First-principles data

formula; symmetry; case; theory; remark; result; expt.
Mn4ZnGa3Ge4; Amm2; -; r2SCAN; -; "density of states N(E) averaged over approximately E_F ± 0.4 eV 0.456 states/eV per atom; spin polarization around the Fermi energy -23.69 %; highest Γ-point phonon frequency of the simulation cell 269.4 1/cm; largest on-site spin moment 3.416 μ_B; energy of mixing ΔE_mix (reference states: MnGaGe and MnZnGe, both in space group I4/mmm) -1.409 meV/atom"; -
Zr2GaN; Cm; -; PBEsol; -; "density of states N(E) averaged over approximately E_F ± 0.4 eV 0.380 states/eV per atom; highest Γ-point phonon frequency of the simulation cell 537.4 1/cm"; -
NiSiP2; C2; -; PBEsol; -; density of states N(E) averaged over approximately E_F ± 0.4 eV 0.393 states/eV per atom; -
BaSrLaHfO6; Cm; -; OFR2; -; density of states N(E) averaged over approximately E_F ± 0.4 eV 0.923 states/eV per atom; -
Cd3HgSb4As4; R3m; +3% biaxial strain in the (0001) plane; PBEsol; -; "density of states N(E) averaged over approximately E_F ± 0.4 eV 0.398 states/eV per atom; mean in-plane stress (negative in compression) 2.076 GPa"; -
Y6NbSe12; R-3; -; revTPSS; -; density of states N(E) averaged over approximately E_F ± 0.4 eV 0.497 states/eV per atom; -
FeIr5; Cmmm; +2.4% uniaxial strain along [100], other dimensions held; LDA; -; "density of states N(E) averaged over approximately E_F ± 0.4 eV 1.176 states/eV per atom; largest on-site spin moment 2.055 μ_B"; -
WFe4; Fmmm; -; r2SCAN; -; "density of states N(E) averaged over approximately E_F ± 0.4 eV 0.649 states/eV per atom; spin polarization around the Fermi energy 0.87 %; highest Γ-point phonon frequency of the simulation cell 313.9 1/cm; largest on-site spin moment 2.777 μ_B"; -
Mg2Ag2PdSn; Cm; -; rev-vdW-DF2; -; density of states N(E) averaged over approximately E_F ± 0.4 eV 0.247 states/eV per atom; -
Ti3Ag5; Amm2; -; SCAN+rVV10; -; "density of states N(E) averaged over approximately E_F ± 0.4 eV 0.676 states/eV per atom; spin polarization around the Fermi energy 10.78 %; largest on-site spin moment 1.082 μ_B; mixing enthalpy (reference states: Ti and Ag, both in space group P63/mmc) 38.41 meV/atom"; -
ZrMo3Se2Te6; P3m1; -; BEEF-vdW; -; density of states N(E) averaged over approximately E_F ± 0.4 eV 0.329 states/eV per atom; -
Mn2SnNi9; P-3m1; -; r2SCAN; -; "density of states N(E) averaged over approximately E_F ± 0.4 eV 0.617 states/eV per atom; spin polarization around the Fermi energy -30.69 %; largest on-site spin moment 3.656 μ_B"; -
SrCaPt2Ga; C2; -; BEEF-vdW; -; "density of states N(E) averaged over approximately E_F ± 0.4 eV 0.448 states/eV per atom; energy of mixing ΔE_mix (reference states: Ca2Pt2Ga and Sr2Pt2Ga, both in space group Immm) 9.413 meV/atom"; -
LaNi; P2_1/m; -; LDA; -; density of states N(E) averaged over approximately E_F ± 0.4 eV 0.875 states/eV per atom; -
Mg3Y6Cu2Ni; Cmmm; -0.5% biaxial strain in the (010) plane; HSE06; -; density of states N(E) averaged over approximately E_F ± 0.4 eV 0.561 states/eV per atom; -
Y2LuCd3; P-3m1; -; LDA; -; density of states N(E) averaged over approximately E_F ± 0.4 eV 0.912 states/eV per atom; -
ZrNb2ReS8; P3m1; under biaxial strain of -1.6% in the (0001) plane; vdW-DF; -; density of states N(E) averaged over approximately E_F ± 0.4 eV 0.616 states/eV per atom; -
Ir4Ni2AlIn5; I4/mmm; -; WC; -; density of states N(E) averaged over approximately E_F ± 0.4 eV 0.353 states/eV per atom; -
CuSn; P2/m; -; PBEsol+D3(BJ); -; density of states N(E) averaged over approximately E_F ± 0.4 eV 0.385 states/eV per atom; -
MnCo2Sn; P4/mmm; -; AM05; -; "density of states N(E) averaged over approximately E_F ± 0.4 eV 0.626 states/eV per atom; spin polarization around the Fermi energy 25.25 %; largest on-site spin moment 3.184 μ_B"; MnCo2Sn (L2_1, Fm-3m): ordered moment 3.6 μB (for Mn)
LaInSiGe; P3m1; -; LDA; -; "density of states N(E) averaged over approximately E_F ± 0.4 eV 0.378 states/eV per atom; energy of mixing ΔE_mix (reference states: LaInSi2 and LaInGe2, both in space group P-3m1) 6.952 meV/atom"; -
FeBe3; P4/mmm; -; WC; not the ground state; "density of states N(E) averaged over approximately E_F ± 0.4 eV 0.520 states/eV per atom; largest on-site spin moment 1.007 μ_B"; -
InGeSb; P2_13; -; PBEsol; -; density of states N(E) averaged over approximately E_F ± 0.4 eV 0.542 states/eV per atom; -
In3AlPNSb2; Pm; -; HSE12s; -; density of states N(E) averaged over approximately E_F ± 0.4 eV 0.087 states/eV per atom; -
CsCl-type ScRu; -; -; revTPSS; -; density of states N(E) averaged over approximately E_F ± 0.4 eV 0.932 states/eV per atom; -
LiSe8; C2/m; -; HSE06+D3(BJ); -; density of states N(E) averaged over approximately E_F ± 0.4 eV 0.208 states/eV per atom; -
GePb3C3Sn; Cm; -; r2SCAN; -; "density of states N(E) averaged over approximately E_F ± 0.4 eV 0.083 states/eV per atom; highest Γ-point phonon frequency of the simulation cell 547.7 1/cm"; -
MoSi5Sn6; P3m1; -; HSE06; -; "density of states N(E) averaged over approximately E_F ± 0.4 eV 0.102 states/eV per atom; spin polarization around the Fermi energy 28.38 %; largest on-site spin moment 2.185 μ_B"; -
AlB2-type BaGa2; -; -; r²SCAN+SOC; -; density of states N(E) averaged over approximately E_F ± 0.4 eV 0.525 states/eV per atom; -
Al3Te2Se; C2/m; -; AM05; -; density of states N(E) averaged over approximately E_F ± 0.4 eV 0.405 states/eV per atom; -
CuPb2As3; Cc; -; PBEsol; -; "density of states N(E) averaged over approximately E_F ± 0.4 eV 0.258 states/eV per atom; polycrystalline shear modulus in the Voigt-Reuss-Hill approximation 18.65 GPa; E_VRH 50.30 GPa; VRH Poisson's ratio 0.349; aggregate compressional wave velocity V_P 3.338 km s⁻¹; shear sound speed (polycrystalline) 1.609 km s⁻¹"; -
Ba8ZnCd3; C2/m; -; PBEsol; -; "density of states N(E) averaged over approximately E_F ± 0.4 eV 1.017 states/eV per atom; polycrystalline shear modulus in the Voigt-Reuss-Hill approximation 10.29 GPa; E_VRH 25.40 GPa; highest Γ-point phonon frequency of the simulation cell 93.27 1/cm; energy of mixing ΔE_mix (reference states: Ba2Zn and Ba2Cd, both in space group I4/mmm) 2.858 meV/atom; VRH Poisson's ratio 0.234"; -